Simulation summary

compound	symmetry	case	theory	result
Mn3Co3Ga2	R3m	(12-38) surface	r2SCAN meta-GGA	surface energy per unit area 2.2 J m-2
H1 La1 Te1	P-6m2, hexagonal	-	r2SCAN meta-GGA	volume 23 A^3/atom